## C3HfN3Nb5 (space group P3m1)
MACE-MPA-0 (machine-learned potential) results
E_f: -0.84 eV atom⁻¹

## Ag2Br5ClHf (space group Cm)
r²SCAN+rVV10 results
E_f: -1.31 eV atom⁻¹

## sodium lithium nitride (Na2LiN9) (space group C2/m)
PET-OMat-S (machine-learned potential) results
E_f: -0.21 eV atom⁻¹

## LaCu4In (space group F-43m)
MACE-MPA-0 (machine-learned potential) results
E_f: -0.22 eV atom⁻¹

## KAuSe (space group Pnma)
PET-MAD-S 1.6 (machine-learned potential) results
E_f: -0.84 eV atom⁻¹

## tin nitride (Sn3N4) (space group R-3m)
DFT (LDA) results
E_f: 0.04 eV atom⁻¹

## calcium bismuth iodide (Ca2BiI) (space group R-3m)
DFT-HSE06 results
remark: doubtful: it includes the strain energy of another functional's geometry
E_f: -1.31 eV atom⁻¹

## MgSnZn2O4 (space group Pmm2)
DFT (LDA) results
remark: doubtful: it includes the strain energy of another functional's geometry
E_f: -1.82 eV atom⁻¹

## HfPtPd2 (space group P4/mmm)
DFT-r2SCAN results
E_f: -0.99 eV atom⁻¹

## barium copper yttrium selenide (BaCuYSe3) (space group P21/m)
DFT-r2SCAN results
E_f: -1.83 eV atom⁻¹

## sodium lithium sulfide (NaLiS) (space group P4/nmm)
DFT-PBEsol results
E_f: -1.23 eV atom⁻¹

## ordered In0.75Ga0.25Sb (space group P-4m2)
PET-OMat-S (machine-learned potential) results
E_f: -0.11 eV atom⁻¹

## Mo2SSe3 (space group C2/m)
BEEF-vdW results
remark: doubtful: it includes the strain energy of another functional's geometry
E_f: -0.45 eV atom⁻¹

## niobium germanide (Nb2Ge) (space group P4/nmm)
r²SCAN+rVV10 results
E_f: -0.45 eV atom⁻¹

## cesium copper antimonide (Cs5CuSb2) (space group R-3m)
DFT (LDA) results
E_f: -0.40 eV atom⁻¹

## Br2Cl4Cs2Ru (space group I4/mmm)
vdW-DF2 results
E_f: -1.49 eV atom⁻¹

## calcium lead hafnium oxide (CaPbHf2O6) (space group Imm2)
SevenNet-0+D3(BJ) (machine-learned potential) results
E_f: -3.09 eV atom⁻¹

## lead cadmium telluride (Pb6CdTe7) (space group I4/mmm)
DFT-HSE06 results
E_f: -0.45 eV atom⁻¹

## HfSSe5Zr2 (space group P3m1)
rVV10 results
E_f: -1.37 eV atom⁻¹

## AgCaITe (space group R-3m)
SCAN results
remark: doubtful: it includes the strain energy of another functional's geometry
E_f: -1.22 eV atom⁻¹

## platinum palladium telluride (PtPdTe4) (space group P-3m1)
DFT-PBEsol results
E_f: -0.39 eV atom⁻¹

## CsNaK2I4 (space group P2/m)
DFT-r2SCAN results
E_f: -1.75 eV atom⁻¹

## intermetallic PdAuIn2 (space group Fm-3m)
OFR2 results
E_f: -0.30 eV atom⁻¹

## strontium gallium indium sulfide (SrGaInS4) (space group P4/nbm)
DFT-PBEsol results
E_f: -1.09 eV atom⁻¹